First-principles data

reaction of Ge(OH)₃-OH with H₃PO₄ in water that breaks the Ge-O bond, with 3 extra explicit water molecules and 1 M etchant, via an associative route | ωB97M-V/SMD//B3LYP-D4 (remark: this method missed its lab check; the change with temperature is unreliable) | ΔG‡(80 °C, largest rise from reactants or any earlier minimum) 50.6 kJ mol⁻¹ | log10 of the reaction rate per bond in 1/s from the Eyring equation at 80 °C with 1 M etchant 5.4 | ΔG‡(160 °C, largest rise from reactants or any earlier minimum) 67.9 kJ mol⁻¹ | log10 of the reaction rate per bond in 1/s from the Eyring equation at 160 °C with 1 M etchant 4.8
10-cation-layer free-standing (112̄0) slab of hexagonal wurtzite ZnO (P63mc), clean film held at +2% biaxial lattice strain | one-shot HSE06 on r²SCAN+rVV10 orbitals and geometries (remark: not checked against measurements; the k-mesh can miss a band edge) | electron affinity E_vac − EC (bulk EC, avg. of both faces) 4.83 eV
clean Si(001)-2×1, reaction H2O(g) → OH* + H* (dissociative adsorption) at the two atoms of one dimer (bare Ge and bare Ge), 2.36 nm² cell | transition-state theory on RPBE//r²SCAN+rVV10 (remark: r2SCAN+rVV10 missed its lab check on barriers; the adsorbed state is at another site) | log10 k_ads→TS (k in s⁻¹) at 400 °C 5.3 | log10 k_ads→TS (k in s⁻¹) at 600 °C 7.0 | log10 k_ads→TS (k in s⁻¹) at 800 °C 8.0
Ga/Ta co-doped tetragonal HfO₂ (P42/nmc) with 12.5% Ga and 12.5% Ta on the cation sites, fully relaxed, single Hf₂₄Ga₄Ta₄O₆₄ SQS | PBEsol (remark: not checked against measurements; the tetragonal cell is distorted, and is tetragonal only on average) | shortest axis of the pseudocubic unit cell 5.010 Å | intermediate axis length of the pseudocubic unit cell 5.014 Å | maximum pseudocubic lattice parameter 5.261 Å
HBr adsorbed on TiN(111), with a full layer of O in the places of the next N, coverage 1.08 per nm², intact | r²SCAN+rVV10 (remark: an idealized termination) | Br-H(ads)···O hydrogen bond length (shortest, H···O) 2.05 Å | largest change in Br-H bond length on adsorption 0.009 Å
F penetration into stepped Mo(321), 1.8 fluorine atoms nm⁻², surface to subsurface (depth ≤ 2.15 Å), most stable site in each region | BEEF-vdW + harmonic transition-state theory on rescaled rev-vdW-DF2 geometries and vibrations (remark: not checked against measurements) | base-10 logarithm of the rate constant in s⁻¹ at 200 °C -49.9 | base-10 logarithm of the rate constant in s⁻¹ at 300 °C -39.1 | base-10 logarithm of the rate constant in s⁻¹ at 400 °C -31.4
H-terminated Si(110) (one H per top-layer Si atom), reaction BuSH → SBu* + H* (by S-H scission, opening one of the surface's Si-Si bonds; BuSH = butanethiol), lateral cell area 1.25 nm², under 10 Pa of gas | transition-state theory on optB88-vdW//r²SCAN+rVV10 (remark: r2SCAN+rVV10 missed its lab check on sticking probabilities) | base-10 logarithm of the unimolecular rate constant from the adsorbed state in s⁻¹ at 250 °C -3.9
*CHNH → *CNH + *H on the Al/Sc-terminated Al₃Sc(111) facet | harmonic transition-state theory on rev-vdW-DF2 (remark: this method missed its lab check on barriers) | decadic logarithm of the forward rate coefficient in s⁻¹ at 200 °C -2.1 | decadic logarithm of the forward rate coefficient in s⁻¹ at 300 °C 0.6 | decadic logarithm of the forward rate coefficient in s⁻¹ at 400 °C 2.6 | log10 of the reverse reaction rate per site in s⁻¹ at unit coverages and 300 °C 4.7
amorphous SiO₂ surface with an OH density of 4.1 nm⁻², etch step (*O)2SiF2 + HF(g) + H2O(g) → (*O)SiF3 + *OH + H2O(g) (HF breaking the Si-O back bond, with H2O as the proton's relay; once the site has reacted with 1 HF), one Si at the site coordinated before the step to F at 1.57 and 1.58 Å and O at 1.59 and 1.61 Å, 1.45 nm² simulation cell | transition-state theory on rev-vdW-DF2//r²SCAN+rVV10 (remark: r2SCAN+rVV10 missed its lab check on barriers; one patch of a glass that a learned potential made; one site of one small amorphous model; the products lie above the transition state; the surface is metastable, as it has a lower form) | log10 k_ads→TS (s⁻¹) at 25 °C, adsorbed state as reactant 1.8 | log10 k_ads→TS (s⁻¹) at 250 °C, adsorbed state as reactant 5.7 | log10 k_ads→TS (s⁻¹) at 600 °C, adsorbed state as reactant 7.7
Ti-substituted ZnO (P63mc, Zn-site dopant fraction 6.25%, dopant concentration 2.6×10²¹ cm⁻³), periodic neutral impurities, r2SCAN lattice of the undoped host, spin-orbit coupling neglected | r²SCAN (remark: not checked against measurements) | mean energy of the minority-spin Ti d level in the conduction band (above the valence band edge) 4.70 eV | bottom of the minority-spin Ti d level in the conduction band (above the valence band edge) 4.29 eV | top of the minority-spin Ti d level in the conduction band (above the valence band edge) 5.25 eV | occupancy of the minority-spin Ti d level in the conduction band 0.0 % | share on Ti of the minority-spin Ti d level in the conduction band 70 %
gas-phase reaction BBr3(NMe3) → BBr3 + NMe3 | ωB97M-V//PBE0-D3(BJ) (remark: this method missed its lab check) | bond dissociation energy at 298 K (as an enthalpy) 139.6 kJ mol⁻¹ | Gibbs energy change on reaction at 298 K and 1 bar 84 kJ mol⁻¹ | Gibbs energy change on reaction at 500 K and 1 bar 46 kJ mol⁻¹ | Gibbs energy change on reaction at 700 K and 1 bar 9 kJ mol⁻¹
gas-phase reaction [InCl2(OMe)]2 → 2 InCl2(OMe) | a collision-limit estimate on PBE0-D3(BJ) (remark: not checked against measurements) | log10 k∞ (s⁻¹), upper bound, 200 °C -4.6 | log10 k∞ (s⁻¹), upper bound, 300 °C -0.2 | log10 k∞ (s⁻¹), upper bound, 400 °C 2.8